Task: estimate the DFT-r2SCAN result for mode I cleavage on (01-12) in CSi in P63mc (polytype 4H, one plane's atoms split between the two cleavage faces, C termination on each) (remark: this cut was chosen for its relaxed work, and a flat one may break fewer bonds).
Answer: unrelaxed separation energy at an opening displacement of 0.15 Å 0.298 J m⁻², unrelaxed separation energy at an opening displacement of 0.3 Å 1.038 J m⁻², unrelaxed separation energy at an opening displacement of 0.45 Å 2.035 J m⁻², unrelaxed separation energy at an opening displacement of 0.6 Å 3.155 J m⁻², unrelaxed separation energy at an opening displacement of 0.68 Å 3.769 J m⁻² and unrelaxed separation energy at an opening displacement of 0.8 Å 4.680 J m⁻²

Q: What does DFT-r2SCAN give for cleavage on the (110) plane of Si in Fd-3m (cut between atomic planes 1.92 Å apart)?
A: The unrelaxed separation energy at an opening displacement of 0.15 Å is 0.095 J m⁻², the unrelaxed separation energy at an opening displacement of 0.3 Å is 0.331 J m⁻², the unrelaxed separation energy at an opening displacement of 0.45 Å is 0.652 J m⁻², the unrelaxed separation energy at an opening displacement of 0.6 Å is 1.018 J m⁻², the unrelaxed separation energy at an opening displacement of 0.72 Å is 1.324 J m⁻² and the unrelaxed separation energy at an opening displacement of 0.8 Å is 1.528 J m⁻².

Task: estimate the DFT-r2SCAN result for (111) cleavage with Li replacing Al atoms at the fracture plane in Al in Fm-3m (Γ_Li = 3.63 nm⁻² (1 per 4 primitive 2D cells), cell charge q = 0, cleaved between atomic planes spaced by 2.30 Å).
Answer: unrelaxed separation energy at an opening displacement of 0.25 Å 0.143 J m⁻², unrelaxed separation energy at an opening displacement of 0.45 Å 0.375 J m⁻², unrelaxed separation energy at an opening displacement of 0.49 Å 0.426 J m⁻², unrelaxed separation energy at an opening displacement of 0.65 Å 0.625 J m⁻², unrelaxed separation energy at an opening displacement of 0.9 Å 0.900 J m⁻² and unrelaxed separation energy at an opening displacement of 1.4 Å 1.285 J m⁻²

Task: estimate the DFT-r2SCAN result for mode I cleavage on (10-10) in Be in P63/mmc (fracture between adjacent planes of atoms initially 1.31 Å apart).
Answer: unrelaxed separation energy at an opening displacement of 0.15 Å 0.153 J m⁻², unrelaxed separation energy at an opening displacement of 0.3 Å 0.528 J m⁻², unrelaxed separation energy at an opening displacement of 0.45 Å 1.013 J m⁻², unrelaxed separation energy at an opening displacement of 0.54 Å 1.323 J m⁻², unrelaxed separation energy at an opening displacement of 0.6 Å 1.531 J m⁻² and unrelaxed separation energy at an opening displacement of 0.8 Å 2.188 J m⁻²